Simulation summary

Compound; Space group; Theory; E_vac − E_VBM [eV]
(110)-oriented orthorhombic LuMgCrS₄ surface; Imma; r2SCAN; 5.43